Calculated properties

K3TlCl4 (#221) | DFT (PBE) | static dielectric constant ε_0: 10
cubic SrTiO3 (Pm-3m) | DFT-LDA | static dielectric constant ε_0: 598 [experiment: static permittivity = 300 (perovskite, 298 K)]